First-principles data

Task: estimate the r²SCAN+rVV10 result for CoC4N2H4Br2 [No. 65] (constrained to the CoC4N2H4Cl2 lattice).
Answer: net spin moment 0.08 μ_B/atom

Q: What does BLYP give for MnFe4Pt3 [Pm]?
A: The net spin moment is 0.00 μ_B/atom.

Q: What does HSE06 give for Co2IrMo2Pt3 [No. 25]?
A: The net spin moment is 0.56 μ_B/atom.

Q: What does N12 give for CuGeNi6 [No. 187] (+3% axial strain along [1-100] at fixed cross-section)?
A: The net spin moment is 0.14 μ_B/atom.

Q: What does r2SCAN give for MgMnO8W2 [No. 3] (120° spin-spiral state)?
A: The net spin moment is 0.00 μ_B/atom.

Q: What does HISS give for AlMn5Si2 [No. 139]?
A: The net spin moment is 2.03 μ_B/atom.

Q: What does PBEsol give for H2V2O5 [C2/m]?
A: The net spin moment is 0.22 μ_B/atom.

Task: estimate the HSE06 result for CoFe3Pt4 [No. 139] (remark: not the ground state).
Answer: net spin moment 1.41 μ_B/atom

Q: What does PBEsol give for CoNi9Pt2 [No. 123] (uniaxial [100] strain of -0.8%)?
A: The net spin moment is 0.67 μ_B/atom.

Task: estimate the PBEsol result for Fe5NiPd3Pt [No. 99] (-0.5% (100) biaxial strain).
Answer: net spin moment 1.62 μ_B/atom

Q: What does r2SCAN give for NbVPt6 [P4/mmm]?
A: The net spin moment is 0.27 μ_B/atom.

Task: estimate the r²SCAN+rVV10 result for MnPt2Se6 [No. 12] (magnetic moments reversed on every other (110) plane).
Answer: net spin moment 0.00 μ_B/atom